Ge adatom on bare NiAl(110) by transition-state theory on r2SCAN+rVV10 (remark: this method missed its lab check on barriers) → hopping rate per path in the second easiest direction at 25 °C 220 s⁻¹, hopping rate per path in the second easiest direction at 100 °C 22000 s⁻¹, hopping rate per path in the second easiest direction at 250 °C 4.2e+06 s⁻¹, hopping rate per path in the second easiest direction at 400 °C 7.8e+07 s⁻¹
an O vacancy near the interface of Al2SiO5 on GaN(0001), 4.0 Å into the amorphous Al2SiO5 from interface 1, the Ga face, (0001), of GaN against Al2SiO5, at a site bonded to 2 Al + 1 Si by r2SCAN (remark: one site in one model; a nearby site is lower; a lower state of another sort isn't counted; includes a wider rearrangement of the stack; a lower structure may be missing; the same calculation in HSE06 missed its lab check) → effective correlation energy U_eff at charge state +1 -1.13 eV
transition state 2 of the aqueous H3O⁺ acid hydrolysis cleaving In-Sb in In(OH)2(H2O)-SbH2, a cluster representing InSb, 3 further explicit waters, etchant at 1 mol/L, hydrolysis; at this point: In-Sb breaks by B3LYP-D4/C-PCM → imaginary frequency magnitude 46 cm⁻¹
Ti(OiPr)4 adsorbed on chlorinated monoclinic HfO2(-111), with 2.3 terminal Cl and 6.9 bridging Cl per nm², coverage 0.57 per nm², intact by r2SCAN+rVV10 → shortest non-bonded adsorbate Ti to surface Cl distance 3.45 Å, largest Ti-O bond length change upon adsorption 0.028 Å, largest C-O bond length change upon adsorption 0.011 Å
perovskite (SrZrO3)_8 cell with 1 O missing and In occupying 2 of the Zr positions, lowest arrangement found, stress-free, space group Pm, pseudocubic axes a ≤ b ≤ c by r2SCAN+rVV10 (remark: this method missed its lab check) → frequency of the soft mode polarized along a 107 cm⁻¹, soft-mode frequency ωs in the b direction 222 cm⁻¹, soft-mode frequency along the c axis 232 cm⁻¹, soft-mode fraction of the ionic dielectric constant along a 0.18, relative weight of the soft mode in the phonon part of the permittivity (E ∥ b) 0.32, soft-mode fraction of the ionic dielectric constant along c 0.15
amorphous In-Zn oxide (In:Zn = 5:1), In atom (bonded to 5 O; 3.01 Å from the defect) at interstitial H (charge +1; as a hydroxyl; nearest metals Zn at 2.5 Å, In at 2.6 Å, In at 2.6 Å, In at 3.0 Å and Zn at 3.2 Å) by r2SCAN (remark: such values missed their lab check, which had only other elements; a learned potential made the glass) → C_Q(¹¹⁵In) -80 MHz, ηQ 0.43
amorphous In-Ga-Zn oxide (In:Ga:Zn = 2:1:3), O atom (neighbours Zn at 1.85 Å (which has 3 O), Zn at 1.93 Å (4 O), In at 2.07 Å (5 O); 3.37 Å from the defect) at an O vacancy (charge +2; the missing O was bonded to 1 Ga and 3 Zn; nearest metals Zn at 2.3 Å, Zn at 2.4 Å, Zn at 2.6 Å, Ga at 3.0 Å and Zn at 3.4 Å) by r2SCAN with half a core hole (remark: such values missed their lab check; a learned potential made the glass) → shift in the O K-edge absorption threshold with respect to the same atom without the defect 0.24 eV, centre-of-gravity shift of the O K-edge absorption spectrum with respect to the same atom in the defect-free cell 0.02 eV
In-Ga-Zn oxide (amorphous, 1:3:6 metal atomic ratio), O atom (bonded to 1 In, 1 Ga and 2 Zn; 2.90 Å from the defect) at two interstitial H from a split H2 (charge 0; as one H on metal and a hydroxyl; the metals nearest to either H are Zn at 1.7 Å, Zn at 1.8 Å, Ga at 2.3 Å, Zn at 2.5 Å and In at 2.7 Å) by r2SCAN (remark: such values missed their lab check; a learned potential made the glass) → ¹⁷O quadrupolar coupling constant C_Q -2.53 MHz, ηQ 0.87
rearranged form of bare β-Si3N4(0001), recoil ejection of Si from the surface, kick 25° from the outward normal at a random open azimuth to the Si atom, which has 3 Si-N bonds to the surface and lies 0.66 Å below the highest atom, 1.50 nm² cell at 0 K, one trajectory after a recoil of 19.74 eV by r2SCAN molecular dynamics → SiN desorption angle, measured from the normal as it comes clear 58 degrees, in-plane centre-of-mass kinetic energy of the SiN group as it comes free 2.51 eV, internal (rotational + vibrational) kinetic energy of the ejected SiN as it comes clear 1.63 eV, lattice kinetic energy as the departing SiN clears the slab 1.80 eV, maximum slab-atom displacement d_max as the SiN clears the surface 0.72 Å
amorphous GaZnO_x (Ga/Zn = 2/1), Ga atom (neighbours O at 1.87, 1.88, 1.99 and 2.00 Å; H at 1.63 Å; nearest metal Ga at 2.89 Å; 1.63 Å from the defect) at an O vacancy holding one H (charge -1; as H on metal; the missing O was bonded to 2 Ga and 1 Zn; nearest metals Zn at 1.8 Å, Ga at 1.8 Å, Ga at 2.4 Å, Ga at 3.0 Å and Ga at 3.2 Å) by r2SCAN (remark: not checked against measurements; a learned potential made the glass; it may ionize in a larger cell; metals trap two of the electrons; without the cell's charged background, about 0.2 eV higher per unit of positive charge; with the core hole its sign may differ) → initial-state ΔBE(Ga 1s) vs. the Ga mean in the defect-free film 0.02 eV, initial-state ΔBE(Ga 1s) vs. the same atom without the defect 0.17 eV
HfZrO4 (HZO) (space group #7), yttrium–lanthanum complex (YHf–LaHf), polar orthorhombic phase, Hf and Zr in alternate (001) planes, charge 0 by r2SCAN → Bader charge on a single O atom at 1.5 Å from the defect centre -0.75 e, Bader charge on a single O atom at 1.8 Å from the defect centre -1.35 e, Bader charge on a single O atom at 2.2 Å from the defect centre -1.35 e, Bader charge on a single O atom at 2.7 Å from the defect centre -0.76 e, Bader charge on a single O atom at 2.8 Å from the defect centre -1.32 e, avg. Bader charge (2 O sites, 2.9 Å from defect center) -1.31 e
In-Ga-Zn oxide (amorphous, 2:3:1 metal atomic ratio), O atom (neighbours Ga at 1.90 Å (which has 6 O), Ga at 1.93 Å (5 O), In at 2.10 Å (6 O)), defect-free, quenched sample 2, 1 eV broadening, energy scale calibrated to ZnO's measured peak by r2SCAN with a full core hole (remark: not checked against measurements; a learned potential made the glass) → peak absorption cross section at the oxygen K edge (1st peak out of 4) 0.95 Mb, O K-edge XANES peak height (absolute cross section, 2nd of 4 peaks) 0.71 Mb, photoabsorption cross-section σ at the 3rd of 4 O K-edge peaks 0.85 Mb, σ_peak (O K-edge, peak 4 of 4) 0.90 Mb
single Ir adatom at a B-type step on Ir(111) with Co in every other edge site by transition-state theory on PBEsol (remark: the same calculation in r2SCAN+rVV10 missed its lab check on barriers; the adatom is metastable, as it's lower once it enters or rearranges the surface; the added element's arrangement is assumed; the prefactor is assumed, and may be tenfold off) → Γex per path for step descent at 25 °C 1.1e+08 s⁻¹, Γex per path for step descent at 100 °C 8.4e+08 s⁻¹, Γex per path for step descent at 250 °C 8.4e+09 s⁻¹, Γex per path for step descent at 400 °C 3e+10 s⁻¹
reaction AlH3(N(CH3)3)* → AlH3* + N(CH3)3* on Ru(0001) precovered with 3.1 Me-amd per nm², 1.59 nm² cell, Me-amd: N,N'-dimethylacetamidinate by RPBE//rev-vdW-DF2 (remark: the barrier may be too high, as the path starts above the reactants' lowest state; the reactant is unbound in this method, so this means little) → reaction barrier measured from the adsorbed reactant 0.78 eV
[Sn(C10H12N2O8)]2− in water, roughly trigonal prismatic, singlet, ligand bound by 2 amine N and 4 carboxyl O; ligand, in any protonation state: ethylenediaminetetraacetate by ωB97M-V/SMD//B3LYP-D4 with 12 explicit outer waters → total IAO charge on the outer water molecules -0.70 e
amorphous GaZnO_x (Ga/Zn = 1/5), O atom (bonded to 1 Ga and 3 Zn; 2.75 Å from the defect) at an O vacancy holding one H (charge +1; as H on metal; the missing O was bonded to 2 Ga and 1 Zn; nearest metals Ga at 1.7 Å, Zn at 2.0 Å, Ga at 2.9 Å, Zn at 3.1 Å and Ga at 3.4 Å) by r2SCAN (remark: such values missed their lab check; a learned potential made the glass; the sign means little, as η is near 1) → ¹⁷O quadrupolar coupling constant C_Q 2.13 MHz, ηQ 0.99
α-cristobalite SiO2(101) with a single-silanol surface concentration of 4.9 × 10¹⁴ cm⁻², reaction O-AlMe(OiPr)* + NH3 → O-AlMe(NH2)* + iPrOH (co-reactant's ligand exchange; following O-H* + AlMe2(OiPr) → O-AlMe(OiPr)* + CH4; the grafted Al is bonded to one O and one OH of the surface), 1.63 nm² cell by transition-state theory on HSE06-D3(BJ)//r2SCAN+rVV10 (remark: r2SCAN+rVV10 missed its lab check on barriers) → lg(r/s⁻¹) per vacant site for reaction from the gas phase at 200 °C and 1 Torr 4.3, lg(r/s⁻¹) per vacant site for reaction from the gas phase at 300 °C and 1 Torr 3.9, lg(r/s⁻¹) per vacant site for reaction from the gas phase at 400 °C and 1 Torr 3.7, log10 surface reaction rate constant (s⁻¹, from the adsorbed state, 100 °C) 4.4, log10 surface reaction rate constant (s⁻¹, from the adsorbed state, 200 °C) 5.9, log10 surface reaction rate constant (s⁻¹, from the adsorbed state, 300 °C) 6.9
interstitial O near the interface of SiO2 on 4H-SiC(1-100), 0.0 Å into the 4H-SiC from interface 2, bonded to 1 C + 1 Si at charge +1, bonded to 2 Si at charge -2 by HSE06 (remark: one site in one model; its rebonding leaves an atom further out short of a bond; its depth differs with its charge; this method missed its lab check) → effective correlation energy U_eff at charge state 0 3.22 eV
an interstitial O2 molecule in amorphous In-Ga-Zn oxide (In:Ga:Zn = 1:2:1), mean over sites beside voids by HSE06 + transition-state theory with r2SCAN prefactors (remark: a learned potential made the glass; not checked against measurements; it may sooner change its charge at most sites; a lower hop is often missed; one hop doesn't show how mobile it is) → log10 k for the minimum-barrier hop of O2 to a new site (k in s⁻¹), q = 0, at 100 °C -13.5, log10 k for the minimum-barrier hop of O2 to a new site (k in s⁻¹), q = 0, at 250 °C -6.1, log10 k for the minimum-barrier hop of O2 to a new site (k in s⁻¹), q = 0, at 400 °C -2.0
S diffusion along the Σ19 (331)[1-10] symmetric tilt grain boundary in fcc Cu by r2SCAN (remark: this method missed its lab check) → solute segregation energy from the preferred site in bulk copper (negative for binding) -0.66 eV
monoclinic ZrO2 (space group P21/c), Pt on Zr's site, net spin 1 μB at charge +1 and 0 μB at charge 0 by r2SCAN (remark: such energies were too low in their lab check) → classical (Franck-Condon) emission energy for radiative electron capture at charge +1 3.03 eV
ZrO2, orthorhombic Pbca, antipolar, V_O site fraction 1.56%, uncompensated, clamped to the polar phase's (001) plane at 0% biaxial strain, in its own lowest orientation, Zr32O63 cell by r2SCAN+rVV10 (remark: not checked against measurements) → total energy relative to the ferroelectric orthorhombic (Pca2_1) film -14.8 meV per formula unit
gaseous MoCl3, name: molybdenum trichloride by G0W0@ωB97X-D3(BJ)//ωB97X-D3(BJ) (remark: not checked against measurements) → EB of occupied level 7 (numbered from the HOMO, degenerate levels grouped) 13.7 eV, EB of occupied level 8 (numbered from the HOMO, degenerate levels grouped) 14.0 eV, EB of occupied level 9 (numbered from the HOMO, degenerate levels grouped) 14.1 eV, EB of occupied level 10 (numbered from the HOMO, degenerate levels grouped) 25.1 eV
interstitial Y in amorphous SiOCN containing 11% H, charge +3, Fermi level at mid-gap, mean over cells' lowest sites by HSE06 on r2SCAN geometries (remark: not checked against measurements; the glass is a bond-switching model; the glass settled further in some cells) → solution energy with a gas-phase Y atom as reference -3.01 eV